r2SCAN meta-GGA predicts that TaNi4 (space group R-3m) has a density of 11.22 g/cm³, a mean distance to the nearest neighbour of 2.491 Å, a lattice constant a of 2.632 Å, a lattice constant c of 30.79 Å and a mean distance from the Ta site to its 12 nearest neighbours of 2.664 Å. r2SCAN meta-GGA gives Cu4 Ge1 Te5 (space group R$\bar{3}$m, #166) a density of 7.482 g/cm³, a mean distance to the nearest neighbour of 2.751 Å, a lattice constant a of 3.947 Å, a lattice constant c of 47.60 Å and a mean distance from the Cu site to its 6 nearest neighbours of 2.749 Å. r2SCAN meta-GGA gives Cd6 Mg1 S3 Se4 (space group R3m, #160) a density of 6.129 g/cm³, a mean distance to the nearest neighbour of 2.763 Å, a lattice constant a of 3.931 Å, a lattice constant c of 67.48 Å and a mean distance from the Mg site to its 6 nearest neighbours of 2.711 Å. DFT (PBEsol) predicts that Nd2MnReSn2 (space group P-4m2) has a density of 9.089 g/cm³, a mean distance to the nearest neighbour of 2.845 Å, a lattice constant a of 4.432 Å, a lattice constant c of 7.135 Å and a mean distance from the Sn site to its 4 nearest neighbours of 2.714 Å. r2SCAN meta-GGA predicts that Ag2 Li7 (space group P$\bar{3}$1m, #162) has a density of 2.765 g/cm³, a mean distance to the nearest neighbour of 2.793 Å, a lattice constant a of 5.118 Å, a lattice constant c of 6.998 Å and a mean distance from the Ag site to its 12 nearest neighbours of 2.871 Å. DFT (PBEsol) predicts that FePt6Au (space group P4/mmm) has a density of 19.85 g/cm³, a mean distance to the nearest neighbour of 2.712 Å, a lattice constant a of 3.899 Å, a lattice constant c of 7.831 Å and a mean distance from the Au site to its 12 nearest neighbours of 2.806 Å. r2SCAN meta-GGA gives Cd1 Cu2 Se4 Ti1 (space group Amm2, #38) a density of 5.325 g/cm³ and a mean distance to the nearest neighbour of 2.410 Å. r2SCAN meta-GGA gives Ru1 Si1 Zr1 (space group Pnma, #62) a density of 7.565 g/cm³, a mean distance to the nearest neighbour of 2.568 Å, a lattice constant a of 6.509 Å, a lattice constant b of 4.094 Å, a lattice constant c of 7.261 Å and a shortest distance from Ru to another atom of 2.434 Å. DFT (PBEsol) predicts that Co5Ni3Mn2 (space group Amm2) has a density of 9.423 g/cm³, a mean distance to the nearest neighbour of 2.416 Å, a lattice constant a of 3.943 Å, a lattice constant b of 2.431 Å, a lattice constant c of 21.34 Å and a mean distance from the Mn site to its 12 nearest neighbours of 2.433 Å. r2SCAN meta-GGA gives Pd1 Ta1 (space group Pm$\bar{3}$m, #221) a density of 14.42 g/cm³, a mean distance to the nearest neighbour of 2.780 Å, a lattice constant a of 3.210 Å and a shortest distance from Pd to another atom of 2.780 Å. r2SCAN meta-GGA gives Nb2 S8 V1 W1 (space group Cmmm, #65) a density of 4.795 g/cm³, a mean distance to the nearest neighbour of 2.388 Å, a lattice constant a of 8.338 Å, a lattice constant b of 8.357 Å, a lattice constant c of 6.730 Å and a mean distance from the S site to its 3 nearest neighbours of 2.420 Å. DFT (PBEsol) predicts that Cu1 Fe1 O6 Sb2 (space group R3, #146) has a density of 5.787 g/cm³, a mean distance to the nearest neighbour of 1.990 Å, a lattice constant a of 5.258 Å, a lattice constant c of 16.50 Å and a mean distance from the Sb site to its 6 nearest neighbours of 2.230 Å.